r2SCAN+rVV10 run on clean TiN(100), reaction Mo(PhEt)2 → C16H19Mo* + H* (by C-H scission, on the surface's metal atoms; Mo(PhEt)2 = bis(ethylbenzene)molybdenum) at a full inhibitor layer of trimethoxy(propyl)silane (bound by Si(nPr)(OMe)3 → SiC5H13O2* + CH3O*; 1.7 per nm²), less one molecule per cell,, slab cell with a surface area of 1.78 nm² (remark: an unconfirmed saddle; its electronic state is in doubt) finished: TS bond length of the reacting C–H pair = 1.69 angstrom, TS bond length of the reacting H–Ti pair = 2.82 angstrom, TS bond length of the reacting C–Ti pair = 2.27 angstrom
r2SCAN+rVV10 run on bare W(110) surface, reaction Ru(tmm)(CO)3 → C7H5O3Ru* + H* (by C-H scission; Ru(tmm)(CO)3 = tricarbonyl(trimethylenemethane)ruthenium) at a full inhibitor layer of aniline (bound by aniline → C6H6N* + ½ H2; 2.0 per nm²), less one molecule per cell,, slab cell with a surface area of 1.48 nm² finished: TS bond length of the reacting C–H pair = 1.60 angstrom, TS bond length of the reacting H–W pair = 1.79 angstrom, TS bond length of the reacting C–W pair = 2.28 angstrom
r2SCAN+rVV10 run on bare Ru(0001) surface, reaction Hf(NEtMe)4 → C12H31HfN4* + H* (by C-H scission; Hf(NEtMe)4 = tetrakis(ethylmethylamido)hafnium) at a full inhibitor layer of trimethoxy(propyl)silane (bound by Si(nPr)(OMe)3 → SiC6H15O3* + ½ H2; 1.9 per nm²), less one molecule per cell,, slab cell with a surface area of 1.57 nm² finished: TS bond length of the reacting C–H pair = 1.58 angstrom, TS bond length of the reacting H–Ru pair = 1.62 angstrom, TS bond length of the reacting C–Ru pair = 2.30 angstrom
r2SCAN+rVV10 run on bare Cu(111) surface, reaction Hf(OtBu)4 → C16H35HfO4* + H* (by C-H scission; Hf(OtBu)4 = tetrakis(tert-butoxo)hafnium) at a full inhibitor layer of 3-hexyne (bound by hexyne → C6H9* + ½ H2; 2.7 per nm²), slab cell with a surface area of 1.48 nm² (remark: the inhibitors move aside, over an unknown barrier) finished: TS bond length of the reacting C–H pair = 1.89 angstrom, TS bond length of the reacting H–Cu pair = 1.85 angstrom, TS bond length of the reacting C–Cu pair = 2.20 angstrom
r2SCAN+rVV10 run on bare Pt(111) surface, reaction Hf(NMe2)4 → C8H23HfN4* + H* (by C-H scission; Hf(NMe2)4 = tetrakis(dimethylamido)hafnium) at a full inhibitor layer of aniline (bound by aniline → aniline*; 1.8 per nm²), slab cell with a surface area of 1.67 nm² finished: TS bond length of the reacting C–H pair = 1.64 angstrom, TS bond length of the reacting H–Pt pair = 1.67 angstrom, TS bond length of the reacting C–Pt pair = 3.66 angstrom
r2SCAN+rVV10 run on bare Mo(110) surface, reaction Hf(NMe2)4 → C8H23HfN4* + H* (by C-H scission; Hf(NMe2)4 = tetrakis(dimethylamido)hafnium) at a full inhibitor layer of pyridine (bound by pyridine → C5H4N* + ½ H2; 4.6 per nm²), less one molecule per cell,, slab cell with a surface area of 1.54 nm² finished: TS bond length of the reacting C–H pair = 1.58 angstrom, TS bond length of the reacting H–Mo pair = 1.97 angstrom, TS bond length of the reacting C–Mo pair = 3.30 angstrom
r2SCAN+rVV10 run on bare Co(0001) surface, reaction CoCp2 → C10H9Co* + H* (by C-H scission; CoCp2 = bis(cyclopentadienyl)cobalt) at a full inhibitor layer of (dimethylamino)trimethylsilane (bound by SiMe3(NMe2) → SiC5H14N* + ½ H2; 2.0 per nm²), slab cell with a surface area of 1.47 nm² (remark: the inhibitors move aside, over an unknown barrier) finished: TS bond length of the reacting C–H pair = 1.46 angstrom, TS bond length of the reacting H–Co pair = 1.58 angstrom, TS bond length of the reacting C–Co pair = 1.94 angstrom